Relaxed structures from a DFT study of Li on Zn's site next to a vacancy of Se in ZnSe (F-43m)

They can include metastable forms and reference structures, such as a clean host or a free molecule. Learned potentials proposed many of the starting structures, and made any amorphous part.

A periodic cell (LiSe127Zn127, charge +1), relaxed in HSE06:
255
Lattice="-11.4021 11.4021 11.4021 11.4021 -11.4021 11.4021 11.4021 11.4021 -11.4021" pbc="T T T"
Zn 11.784 8.195 -8.195
Zn 8.195 11.784 -8.195
Se 9.953 7.108 -7.108
Se 7.107 9.954 -7.108
Zn 5.695 5.695 -5.695
Zn 11.408 5.66 -5.66
Zn 5.659 11.408 -5.66
Zn 11.39 11.39 -5.654
Zn 8.565 8.566 -5.644
Se 4.274 4.275 -4.275
Se 9.966 4.264 -4.264
Se 15.675 4.278 -4.278
Se 7.125 7.126 -4.276
Se 12.828 7.128 -4.278
Se 4.263 9.966 -4.264
Se 7.128 12.828 -4.278
Se 4.278 15.675 -4.278
Se 9.978 9.978 -4.244
Zn 17.108 2.857 -2.857
Zn 2.857 17.109 -2.857
Zn 5.687 2.842 -2.842
Zn 11.402 2.841 -2.841
Zn 2.841 5.688 -2.842
Zn 8.546 5.697 -2.838
Zn 14.257 5.698 -2.846
Zn 5.697 8.547 -2.838
Zn 11.414 8.539 -2.826
Zn 2.84 11.403 -2.841
Zn 8.538 11.415 -2.826
Zn 5.697 14.257 -2.846
Se 4.259 1.422 -1.422
Se 9.972 1.423 -1.423
Se 15.68 1.428 -1.428
Se 21.338 1.436 -1.436
Se 1.422 4.26 -1.422
Se 7.12 4.273 -1.426
Se 12.824 4.277 -1.427
Se 4.273 7.121 -1.426
Se 9.974 7.123 -1.421
Se 1.423 9.973 -1.423
Se 7.123 9.975 -1.421
Se 4.277 12.825 -1.427
Se 1.428 15.68 -1.428
Se 1.435 21.339 -1.436
Li 0.204 0.204 -0.204
Zn 5.701 0.011 -0.011
Zn 11.394 -0.001 0.001
Zn 17.056 -0.012 0.012
Zn 2.841 2.842 0.036
Zn 8.547 2.851 0
Zn 14.245 2.851 -0.004
Zn 0.011 5.701 -0.011
Zn 5.702 5.703 0.002
Zn 11.401 5.699 0.006
Zn 2.851 8.548 0
Zn 8.553 8.553 0.007
Zn -0.001 11.395 0.001
Zn 5.698 11.402 0.006
Zn 2.851 14.246 -0.003
Zn -0.013 17.056 0.012
Se 4.289 -1.425 1.425
Se 9.974 -1.425 1.425
Se 15.646 -1.424 1.424
Se 7.124 1.428 1.425
Se 12.823 1.427 1.421
Se 18.505 1.463 1.387
Se -1.426 4.289 1.425
Se 4.284 4.284 1.429
Se 9.974 4.275 1.424
Se 15.662 4.292 1.414
Se 1.427 7.125 1.425
Se 7.128 7.128 1.424
Se 12.822 7.131 1.425
Se -1.425 9.975 1.425
Se 4.275 9.974 1.424
Se 9.977 9.978 1.427
Se 1.427 12.824 1.421
Se 7.13 12.823 1.425
Se -1.424 15.647 1.424
Se 4.292 15.662 1.414
Se 1.463 18.505 1.387
Se 1.435 1.436 1.466
Zn 5.711 -2.849 2.849
Zn 11.395 -2.849 2.849
Zn 17.046 -2.836 2.836
Zn 8.548 0.001 2.846
Zn 2.897 0.054 2.814
Zn 0.054 2.898 2.814
Zn 5.705 2.859 2.849
Zn 11.395 2.85 2.847
Zn 17.065 2.894 2.848
Zn -2.85 5.712 2.849
Zn 2.859 5.706 2.849
Zn 8.551 5.703 2.847
Zn 0.001 8.548 2.846
Zn 5.702 8.551 2.847
Zn -2.849 11.395 2.849
Zn 2.85 11.396 2.847
Zn -2.837 17.047 2.836
Zn 2.893 17.065 2.848
Zn 14.227 0.013 2.863
Zn 14.243 5.712 2.853
Zn 11.403 8.557 2.854
Zn 8.556 11.403 2.854
Zn 0.012 14.228 2.863
Zn 5.711 14.243 2.853
Se 4.275 -4.274 4.274
Se 9.978 -4.274 4.274
Se 15.678 -4.276 4.276
Se 1.463 -1.387 4.299
Se 7.13 -1.426 4.276
Se 12.822 -1.427 4.279
Se 4.297 1.431 4.294
Se 9.977 1.421 4.271
Se 15.679 1.426 4.274
Se -1.388 1.463 4.299
Se -4.275 4.275 4.274
Se 1.431 4.298 4.294
Se 7.13 4.28 4.278
Se 12.829 4.268 4.267
Se -1.426 7.13 4.276
Se 4.279 7.131 4.278
Se 9.976 7.126 4.272
Se -4.274 9.978 4.274
Se 1.42 9.977 4.271
Se 7.125 9.976 4.272
Se -1.428 12.823 4.279
Se 4.268 12.829 4.267
Se -4.277 15.678 4.276
Se 1.426 15.68 4.274
Zn 5.706 -5.703 5.703
Zn 11.399 -5.699 5.699
Zn 8.554 -2.851 5.699
Zn 14.239 -2.855 5.705
Zn 2.893 -2.848 5.739
Zn 5.719 0.002 5.705
Zn 11.395 0 5.704
Zn 8.548 2.841 5.69
Zn -2.849 2.894 5.739
Zn 2.857 2.857 5.696
Zn 14.248 2.855 5.704
Zn -5.703 5.706 5.703
Zn 0.002 5.72 5.705
Zn 5.699 5.7 5.696
Zn 11.404 5.697 5.683
Zn 2.841 8.549 5.69
Zn -2.851 8.555 5.699
Zn 8.552 8.553 5.691
Zn -5.7 11.4 5.699
Zn -0.001 11.396 5.704
Zn 5.696 11.404 5.683
Zn -2.856 14.24 5.705
Zn 2.854 14.248 5.704
Se 9.973 -7.118 7.118
Se 7.124 -4.271 7.123
Se 12.827 -4.281 7.129
Se 4.292 -1.414 7.142
Se 9.978 -1.428 7.127
Se 1.428 1.428 7.124
Se 7.134 1.427 7.134
Se 12.829 1.423 7.125
Se -1.415 4.292 7.142
Se 4.278 4.278 7.129
Se 9.988 4.26 7.11
Se -4.272 7.124 7.123
Se 1.426 7.135 7.134
Se 7.127 7.128 7.127
Se 12.833 7.109 7.104
Se -7.118 9.973 7.118
Se -1.428 9.978 7.127
Se 4.26 9.988 7.11
Se 9.976 9.977 7.113
Se -4.282 12.828 7.129
Se 1.422 12.829 7.125
Se 7.108 12.834 7.104
Zn 8.552 -5.696 8.543
Zn 5.697 2.846 8.547
Zn 2.845 5.698 8.547
Zn 8.553 5.663 8.508
Zn -5.697 8.553 8.543
Zn 5.663 8.554 8.508
Zn 11.456 8.588 8.504
Zn 8.587 11.456 8.504
Zn 11.366 -8.56 8.56
Zn 5.711 -2.853 8.561
Zn 11.401 -2.854 8.551
Zn 2.851 0.004 8.558
Zn 8.555 -0.007 8.552
Zn 11.405 2.844 8.551
Zn 0.003 2.851 8.558
Zn -2.854 5.712 8.561
Zn -0.007 8.555 8.552
Zn -8.561 11.366 8.56
Zn -2.855 11.402 8.551
Zn 2.843 11.406 8.551
Se 10.014 7.103 9.939
Se 7.103 10.015 9.939
Se 7.108 -7.104 9.971
Se 4.268 -4.267 9.975
Se 9.977 -4.277 9.975
Se 1.427 -1.421 9.981
Se 7.13 -1.425 9.981
Se -1.422 1.427 9.981
Se 4.277 1.427 9.979
Se 9.98 1.422 9.975
Se -4.268 4.268 9.975
Se 1.427 4.277 9.979
Se 7.128 4.278 9.976
Se -7.105 7.109 9.971
Se -1.425 7.131 9.981
Se 4.277 7.128 9.976
Se -4.278 9.977 9.975
Se 1.421 9.981 9.975
Zn 8.195 8.195 11.02
Zn 8.587 -8.504 11.348
Zn -8.505 8.588 11.348
Zn 5.696 -5.682 11.4
Zn 8.556 -2.854 11.401
Zn 2.85 -2.847 11.409
Zn -0.001 -0.001 11.409
Zn 5.698 -0.006 11.403
Zn 2.84 2.841 11.401
Zn 8.538 2.826 11.39
Zn -2.847 2.85 11.409
Zn -5.683 5.697 11.4
Zn -0.007 5.699 11.403
Zn 5.659 5.66 11.396
Zn 2.825 8.539 11.39
Zn -2.854 8.557 11.401
Se 7.125 -4.272 12.828
Se 4.275 -1.424 12.83
Se 1.423 1.423 12.832
Se 7.123 1.421 12.829
Se -1.425 4.275 12.83
Se 4.263 4.264 12.838
Se -4.272 7.126 12.828
Se 1.42 7.123 12.829
Se 7.107 7.108 12.85
Zn 5.702 -2.847 14.253
Zn 2.851 0 14.257
Zn 5.697 2.838 14.257
Zn -0.001 2.851 14.257
Zn -2.848 5.703 14.253
Zn 2.837 5.697 14.257
Se 4.279 -4.278 15.673
Se 1.427 -1.425 15.679
Se -1.425 1.428 15.679
Se 4.273 1.426 15.684
Se -4.278 4.28 15.673
Se 1.425 4.273 15.684
Zn 2.859 -2.849 17.099
Zn 0.011 0.011 17.103
Zn 2.841 2.842 17.117
Zn -2.85 2.859 17.099
Se 1.422 1.422 18.545

A periodic cell (LiSe127Zn127, charge -1), relaxed in r2SCAN:
255
Lattice="-11.3332 11.3332 11.3332 11.3332 -11.3332 11.3332 11.3332 11.3332 -11.3332" pbc="T T T"
Li 11.294 11.295 -11.294
Se 12.616 9.891 -7.219
Se 9.89 12.616 -7.219
Se 9.896 7.124 -7.123
Se 15.557 7.102 -7.1
Se 7.124 9.896 -7.123
Se 7.102 15.558 -7.1
Zn 14.073 8.529 -5.759
Zn 8.528 14.074 -5.759
Zn 5.659 5.659 -5.657
Zn 11.323 5.706 -5.705
Zn 16.975 5.681 -5.679
Zn 8.481 8.481 -5.664
Zn 5.706 11.323 -5.705
Zn 11.33 11.33 -5.723
Zn 5.681 16.976 -5.679
Se 9.923 4.268 -4.267
Se 15.577 4.254 -4.252
Se 12.738 7.098 -4.266
Se 4.268 9.923 -4.267
Se 9.915 9.916 -4.264
Se 7.098 12.738 -4.266
Se 4.254 15.577 -4.252
Se 4.244 4.244 -4.242
Se 7.074 7.075 -4.237
Zn 5.656 2.824 -2.822
Zn 11.335 2.844 -2.842
Zn 17.003 2.834 -2.832
Zn 2.823 5.657 -2.822
Zn 8.502 5.662 -2.828
Zn 14.157 5.678 -2.847
Zn 5.662 8.502 -2.828
Zn 11.323 8.51 -2.841
Zn 2.844 11.335 -2.842
Zn 8.509 11.323 -2.841
Zn 5.677 14.157 -2.847
Zn 2.834 17.003 -2.832
Se 4.242 1.415 -1.413
Se 9.917 1.424 -1.422
Se 15.605 1.405 -1.403
Se 21.253 1.409 -1.407
Se 1.415 4.242 -1.413
Se 7.083 4.248 -1.414
Se 12.758 4.249 -1.416
Se 18.411 4.245 -1.406
Se 4.248 7.083 -1.414
Se 9.92 7.084 -1.413
Se 15.576 7.083 -1.419
Se 1.423 9.917 -1.422
Se 7.083 9.92 -1.413
Se 4.249 12.758 -1.416
Se 1.405 15.605 -1.403
Se 7.083 15.576 -1.419
Se 4.245 18.411 -1.406
Se 1.409 21.253 -1.407
Zn 5.647 -0.004 0.006
Zn 11.332 0.004 -0.002
Zn 17.056 -0.003 0.003
Zn 2.809 2.809 0.032
Zn 8.495 2.831 0.005
Zn 14.183 2.827 0.002
Zn 19.845 2.792 -0.02
Zn -0.005 5.647 0.006
Zn 5.665 5.665 0.006
Zn 11.338 5.664 0.003
Zn 16.996 5.66 -0.001
Zn 2.83 8.495 0.005
Zn 8.503 8.503 0.004
Zn 14.162 8.498 0.001
Zn 0.004 11.332 -0.002
Zn 5.663 11.339 0.003
Zn 2.827 14.183 0.002
Zn 8.498 14.163 0.001
Zn 5.66 16.997 -0.001
Zn -0.004 17.057 0.003
Zn 2.791 19.846 -0.02
Se 4.233 -1.415 1.417
Se 9.911 -1.413 1.415
Se 15.598 -1.417 1.42
Se 18.549 1.287 1.442
Se 1.408 1.409 1.414
Se 7.078 1.417 1.422
Se 12.751 1.416 1.417
Se -1.416 4.233 1.417
Se 9.916 4.249 1.42
Se 15.628 4.204 1.428
Se 4.252 4.252 1.421
Se 1.416 7.079 1.422
Se 7.085 7.085 1.42
Se 12.764 7.068 1.425
Se -1.414 9.912 1.415
Se 4.249 9.916 1.42
Se 9.919 9.92 1.423
Se 1.416 12.751 1.417
Se 7.067 12.764 1.425
Se -1.418 15.599 1.42
Se 4.204 15.628 1.428
Se 1.286 18.55 1.442
Zn 20.092 -0.461 2.568
Zn -0.46 20.092 2.568
Zn 5.653 -2.818 2.82
Zn 11.33 -2.83 2.832
Zn 2.79 0.021 2.822
Zn 8.496 0.008 2.842
Zn 14.175 -0.01 2.825
Zn 17.092 2.742 2.807
Zn 0.021 2.791 2.823
Zn 5.657 2.833 2.845
Zn 11.333 2.83 2.837
Zn 14.195 5.635 2.831
Zn -2.818 5.654 2.82
Zn 2.832 5.657 2.845
Zn 8.499 5.667 2.841
Zn 0.007 8.497 2.842
Zn 5.667 8.499 2.841
Zn 11.34 8.493 2.839
Zn -2.831 11.331 2.832
Zn 2.83 11.333 2.837
Zn 8.492 11.34 2.839
Zn -0.01 14.175 2.825
Zn 5.635 14.195 2.831
Zn 2.742 17.092 2.807
Zn 16.998 -2.854 2.853
Zn -2.855 16.998 2.853
Se 9.915 -4.248 4.25
Se 15.6 1.405 4.237
Se -4.248 9.915 4.25
Se 1.405 15.601 4.237
Se 15.57 -4.259 4.261
Se 7.08 -1.415 4.253
Se 12.747 -1.412 4.251
Se 4.244 1.408 4.257
Se 9.91 1.432 4.268
Se 1.407 4.245 4.257
Se 12.753 4.244 4.253
Se 7.082 4.256 4.264
Se -1.416 7.08 4.253
Se 4.255 7.083 4.264
Se 9.917 7.082 4.255
Se 15.588 7.071 4.253
Se 1.432 9.91 4.268
Se 7.082 9.917 4.255
Se 12.749 9.913 4.257
Se -1.413 12.747 4.252
Se 9.913 12.749 4.257
Se 4.243 12.753 4.253
Se -4.259 15.57 4.261
Se 7.071 15.588 4.253
Zn 11.328 -5.668 5.67
Zn 8.494 -2.834 5.668
Zn 14.162 -2.831 5.673
Zn 5.659 0.003 5.671
Zn 11.331 0.006 5.671
Zn 2.834 2.834 5.665
Zn 14.181 2.824 5.657
Zn 8.504 2.863 5.701
Zn 0.002 5.66 5.671
Zn 5.682 5.682 5.694
Zn 11.335 5.664 5.676
Zn -2.834 8.495 5.668
Zn 2.863 8.504 5.701
Zn 8.515 8.515 5.683
Zn 14.165 8.491 5.678
Zn -5.669 11.329 5.67
Zn 0.005 11.332 5.671
Zn 5.664 11.336 5.676
Zn 11.328 11.328 5.689
Zn -2.831 14.163 5.673
Zn 2.824 14.182 5.657
Zn 8.49 14.165 5.678
Se 4.203 -1.427 7.038
Se -1.427 4.203 7.038
Se 9.914 -7.081 7.083
Se 7.071 -4.25 7.08
Se 12.748 -4.25 7.087
Se 9.915 -1.416 7.086
Se 1.404 1.404 7.062
Se 7.082 1.42 7.092
Se 12.751 1.425 7.086
Se 4.254 4.254 7.091
Se 9.906 4.297 7.133
Se -4.251 7.071 7.08
Se 1.42 7.083 7.092
Se 7.102 7.102 7.113
Se 12.74 7.079 7.091
Se -7.081 9.914 7.083
Se -1.417 9.915 7.086
Se 4.296 9.906 7.133
Se 9.917 9.918 7.104
Se -4.251 12.749 7.087
Se 7.078 12.74 7.091
Se 1.425 12.751 7.086
Zn 11.303 -8.524 8.526
Zn 8.49 -5.676 8.503
Zn 5.634 -2.828 8.472
Zn 11.329 -2.838 8.505
Zn 2.827 0 8.484
Zn 8.498 0.001 8.505
Zn 0 2.827 8.484
Zn 5.678 2.849 8.511
Zn 11.333 2.851 8.508
Zn -2.829 5.634 8.472
Zn 2.849 5.678 8.511
Zn -5.676 8.491 8.503
Zn 0 8.498 8.505
Zn 11.352 8.51 8.547
Zn -8.524 11.304 8.526
Zn -2.838 11.33 8.505
Zn 2.85 11.333 8.508
Zn 8.51 11.353 8.547
Zn 8.53 5.763 8.597
Zn 5.762 8.53 8.597
Se 9.913 -4.255 9.919
Se 1.415 -1.415 9.916
Se 7.067 -1.423 9.903
Se -1.416 1.416 9.916
Se 4.248 1.418 9.909
Se 9.917 1.418 9.919
Se 1.418 4.249 9.909
Se 7.098 4.268 9.93
Se -1.423 7.067 9.903
Se 4.268 7.099 9.93
Se -4.255 9.913 9.919
Se 1.418 9.918 9.919
Se 9.889 7.223 10.056
Se 7.222 9.889 10.056
Zn 8.492 -2.836 11.328
Zn 0.003 0.004 11.336
Zn 5.663 -0.001 11.329
Zn 2.843 2.844 11.333
Zn 8.509 2.842 11.345
Zn -0.002 5.663 11.329
Zn 5.707 5.707 11.346
Zn -2.837 8.493 11.328
Zn 2.842 8.51 11.345
Zn 8.777 8.778 11.821
Se 7.083 1.414 12.748
Se 4.268 4.268 12.745
Se 1.414 7.083 12.748
Se 7.082 -4.253 12.751
Se 4.248 -1.418 12.752
Se 1.423 1.423 12.751
Se -1.418 4.249 12.752
Se -4.253 7.082 12.751
Se 7.126 7.126 12.77
Zn 5.666 -2.838 14.169
Zn 2.83 -0.004 14.173
Zn -0.004 2.83 14.173
Zn 5.662 2.83 14.166
Zn -2.839 5.667 14.169
Zn 2.829 5.662 14.166
Se 4.247 1.415 15.585
Se 1.415 4.248 15.585
Zn 2.823 2.824 17.012
Se 1.415 1.415 18.426

A periodic cell (LiSe127Zn127, charge -1), relaxed in HSE06:
255
Lattice="-11.4021 11.4021 11.4021 11.4021 -11.4021 11.4021 11.4021 11.4021 -11.4021" pbc="T T T"
Zn 8.798 10.965 -8.8
Se 12.7 9.954 -7.257
Se 9.954 12.701 -7.256
Se 9.955 7.163 -7.164
Se 7.163 9.955 -7.163
Se 15.651 7.145 -7.145
Se 7.145 15.652 -7.145
Zn 14.163 8.58 -5.791
Zn 11.399 11.399 -5.757
Zn 8.58 14.164 -5.791
Zn 5.693 5.693 -5.694
Zn 11.391 5.738 -5.739
Zn 17.079 5.716 -5.716
Zn 8.532 8.532 -5.7
Zn 5.738 11.391 -5.738
Zn 5.716 17.079 -5.716
Se 4.27 4.27 -4.27
Se 9.983 4.292 -4.292
Se 15.672 4.28 -4.28
Se 7.116 7.117 -4.263
Se 12.816 7.141 -4.294
Se 4.291 9.983 -4.292
Se 9.975 9.976 -4.291
Se 7.14 12.816 -4.294
Se 4.28 15.672 -4.28
Zn 11.404 2.86 -2.86
Zn 17.106 2.852 -2.852
Zn 14.243 5.712 -2.866
Zn 11.392 8.561 -2.86
Zn 2.859 11.404 -2.86
Zn 8.56 11.393 -2.86
Zn 5.712 14.244 -2.866
Zn 2.851 17.106 -2.852
Zn 5.691 2.841 -2.841
Zn 2.841 5.692 -2.841
Zn 8.553 5.697 -2.847
Zn 5.696 8.554 -2.847
Se 4.269 1.424 -1.424
Se 9.977 1.431 -1.431
Se 15.699 1.414 -1.414
Se 1.424 4.269 -1.424
Se 7.126 4.274 -1.424
Se 12.836 4.275 -1.427
Se 18.524 4.271 -1.418
Se 4.274 7.126 -1.424
Se 9.98 7.127 -1.424
Se 15.671 7.126 -1.43
Se 1.431 9.978 -1.431
Se 7.126 9.981 -1.423
Se 4.275 12.836 -1.427
Se 1.414 15.699 -1.414
Se 7.125 15.672 -1.429
Se 4.271 18.524 -1.418
Li 0.014 0.014 -0.015
Zn 5.682 -0.003 0.003
Zn 11.401 0.003 -0.004
Zn 17.159 -0.003 0.002
Zn 2.83 2.83 0.031
Zn 8.547 2.848 0.004
Zn 14.269 2.845 -0.001
Zn 19.968 2.809 -0.021
Zn -0.004 5.683 0.003
Zn 5.7 5.701 0.004
Zn 11.407 5.699 0.001
Zn 17.101 5.694 -0.003
Zn 2.848 8.548 0.004
Zn 14.249 8.55 -0.001
Zn 8.554 8.555 0.002
Zn 0.003 11.402 -0.004
Zn 5.698 11.408 0.001
Zn 8.549 14.25 -0.001
Zn 2.844 14.27 -0.001
Zn 5.693 17.101 -0.003
Zn -0.004 17.159 0.002
Zn 2.808 19.968 -0.021
Se 4.259 -1.424 1.423
Se 9.972 -1.422 1.422
Se 15.693 -1.427 1.426
Se 18.657 1.3 1.447
Se 1.421 1.421 1.422
Se 7.122 1.426 1.428
Se 12.829 1.425 1.424
Se 15.721 4.232 1.434
Se -1.424 4.26 1.423
Se 4.281 4.281 1.429
Se 9.977 4.275 1.427
Se 1.425 7.122 1.428
Se 7.129 7.129 1.427
Se 12.841 7.112 1.431
Se -1.422 9.972 1.422
Se 4.275 9.977 1.427
Se 9.98 9.98 1.429
Se 1.424 12.83 1.424
Se 7.112 12.841 1.431
Se -1.427 15.693 1.426
Se 4.232 15.721 1.434
Se 1.299 18.658 1.447
Zn -0.441 20.203 2.599
Zn 5.687 -2.835 2.835
Zn 11.4 -2.847 2.847
Zn 2.808 0.021 2.836
Zn 14.262 -0.009 2.841
Zn 0.021 2.809 2.836
Zn 17.192 2.762 2.822
Zn -2.836 5.687 2.835
Zn 14.28 5.671 2.846
Zn -2.848 11.4 2.847
Zn -0.01 14.262 2.841
Zn 5.671 14.28 2.846
Zn 2.762 17.192 2.822
Zn 17.101 -2.87 2.869
Zn 8.548 0.007 2.857
Zn 11.403 2.848 2.852
Zn 5.693 2.85 2.86
Zn 2.85 5.693 2.86
Zn 8.552 5.702 2.856
Zn 0.007 8.548 2.857
Zn 11.409 8.545 2.854
Zn 5.702 8.552 2.856
Zn 2.847 11.403 2.852
Zn 8.545 11.409 2.854
Zn -2.871 17.101 2.869
Se 9.974 -4.273 4.273
Se 15.665 -4.285 4.285
Se 7.123 -1.424 4.276
Se 12.825 -1.421 4.275
Se 4.271 1.417 4.28
Se 9.971 1.439 4.29
Se 15.695 1.414 4.261
Se 1.417 4.271 4.28
Se 7.126 4.282 4.288
Se 12.831 4.27 4.276
Se -1.424 7.123 4.276
Se 4.282 7.127 4.288
Se 9.978 7.126 4.279
Se 15.684 7.114 4.275
Se -4.273 9.975 4.273
Se 1.439 9.971 4.29
Se 7.126 9.978 4.279
Se 12.827 9.973 4.28
Se -1.422 12.825 4.275
Se 4.269 12.831 4.276
Se 9.973 12.828 4.28
Se -4.286 15.665 4.285
Se 1.413 15.696 4.261
Se 7.114 15.684 4.275
Zn 11.397 -5.701 5.701
Zn 8.545 -2.85 5.7
Zn 14.249 -2.848 5.705
Zn 5.693 0.003 5.703
Zn 11.401 0.006 5.703
Zn 14.268 2.842 5.69
Zn 2.851 2.852 5.698
Zn 8.556 2.878 5.731
Zn 0.003 5.694 5.703
Zn 5.716 5.716 5.725
Zn 11.405 5.699 5.709
Zn -2.85 8.546 5.7
Zn 14.252 8.542 5.709
Zn 2.878 8.556 5.731
Zn 8.567 8.567 5.715
Zn -5.702 11.398 5.701
Zn 0.005 11.401 5.703
Zn 5.699 11.405 5.709
Zn 11.398 11.399 5.72
Zn -2.849 14.249 5.705
Zn 2.841 14.268 5.69
Zn 8.541 14.252 5.709
Se 9.972 -7.121 7.121
Se 7.114 -4.275 7.12
Se 12.826 -4.276 7.128
Se 4.231 -1.434 7.082
Se 9.975 -1.425 7.127
Se 1.414 1.414 7.104
Se 7.125 1.429 7.132
Se 12.829 1.434 7.127
Se -1.435 4.232 7.083
Se 4.28 4.28 7.132
Se -4.276 7.114 7.12
Se 1.429 7.126 7.132
Se 12.819 7.122 7.131
Se -7.122 9.973 7.121
Se -1.425 9.975 7.127
Se 9.978 9.979 7.143
Se -4.276 12.826 7.128
Se 1.434 12.829 7.127
Se 7.122 12.819 7.131
Se 9.967 4.319 7.17
Se 7.145 7.145 7.153
Se 4.319 9.968 7.17
Zn 5.671 -2.846 8.524
Zn 2.844 0.001 8.534
Zn 0 2.845 8.534
Zn -2.846 5.671 8.524
Zn 11.371 -8.572 8.572
Zn 8.541 -5.709 8.552
Zn 11.398 -2.854 8.554
Zn 8.549 0.001 8.554
Zn 5.712 2.866 8.56
Zn 11.402 2.868 8.557
Zn 2.866 5.712 8.56
Zn 8.58 5.791 8.641
Zn -5.709 8.542 8.552
Zn 0.001 8.55 8.554
Zn 5.791 8.58 8.641
Zn 11.422 8.565 8.594
Zn -8.572 11.371 8.572
Zn -2.855 11.398 8.554
Zn 2.867 11.403 8.557
Zn 8.565 11.422 8.594
Se 9.979 -9.981 9.981
Se 9.973 -4.28 9.976
Se 1.424 -1.424 9.974
Se 7.111 -1.431 9.962
Se -1.424 1.425 9.974
Se 4.275 1.427 9.968
Se 9.978 1.427 9.977
Se 1.426 4.275 9.968
Se 7.141 4.294 9.988
Se -1.431 7.112 9.963
Se 4.293 7.141 9.988
Se -9.981 9.979 9.98
Se -4.28 9.974 9.976
Se 1.427 9.978 9.977
Se 9.954 7.257 10.104
Se 7.257 9.954 10.104
Zn 8.545 -2.854 11.395
Zn 0.003 0.003 11.402
Zn 5.698 -0.001 11.396
Zn 2.859 2.86 11.4
Zn 8.56 2.86 11.411
Zn -0.001 5.698 11.396
Zn 5.738 5.738 11.413
Zn -2.854 8.545 11.395
Zn 2.86 8.561 11.411
Zn 8.804 8.804 11.847
Se 7.126 -4.279 12.826
Se 4.275 -1.427 12.827
Se 1.431 1.431 12.826
Se 7.126 1.423 12.823
Se -1.427 4.275 12.827
Se 4.291 4.292 12.821
Se -4.28 7.126 12.826
Se 1.423 7.127 12.823
Se 7.163 7.164 12.849
Zn 5.702 -2.856 14.252
Zn 2.848 -0.004 14.256
Zn -0.004 2.848 14.256
Zn 5.696 2.847 14.25
Zn -2.857 5.702 14.252
Zn 2.847 5.696 14.25
Se 4.273 1.424 15.678
Se 1.423 4.274 15.678
Zn 2.841 2.841 17.112
Se 1.424 1.424 18.535
